Simulation summary

compound & space group & theory & remark & heat of formation [eV atom⁻¹] \\
\hline
rhombohedral iridium germanide Ir3Ge4 & No. 166 & r2SCAN-L & doubtful: it includes the strain energy of another functional's geometry & -0.2 \\
tetragonal barium lutetium ruthenium oxide Ba2LuRuO6 & No. 123 & r2SCAN & - & -2.6 \\
HfZr2Ni4Ge2Si2 & Immm & r2SCAN & - & -0.8 \\
orthorhombic yttrium scandium indium nitride Y2ScInN4 & No. 65 & HSE06 & - & -1.4 \\
orthorhombic niobium chromium nitride Nb3CrN3 & No. 71 & r2SCAN+rVV10 & - & -1.0 \\
orthorhombic Ag-Sn compound Ag7Sn & No. 69 & r2SCAN & - & 0.0 \\
rhombohedral cadmium indium tantalum oxide Cd2InTaO6 & No. 146 & HSE06 & - & -1.9 \\
orthorhombic AuRhGeS4 & No. 74 & r2SCAN & - & -0.4 \\
Co2CuSi2 & R3m & PET-OMat-S (machine-learned potential) & - & -0.3 \\
Cr5Se4 & I4/m & r2SCAN & - & -0.2 \\
cubic Au3AsSe4 & No. 215 & MACE-MPA-0 (machine-learned potential) & - & 0.1 \\
tetragonal titanium molybdenum tungsten oxide TiMoWO9 & No. 99 & LDA & doubtful: it includes the strain energy of another functional's geometry & -2.3 \\
orthorhombic cesium strontium telluride Cs2SrTe2 & No. 72 & PET-OMAD-S+D3(BJ) (machine-learned potential) & - & -1.2 \\
monoclinic rubidium chromium sulfide RbCrS2 & No. 15 & PET-OMat-S (machine-learned potential) & doubtful: it relaxed to a cell whose proportions differ from the given one's by over 8% & -0.9 \\
tetragonal zirconium niobium nitride ZrNb2N & No. 129 & PBEsol & - & -0.9 \\
tetragonal gallium scandium indium nitride GaScIn2N4 & No. 119 & PET-OMAD-S (machine-learned potential) & - & -0.4 \\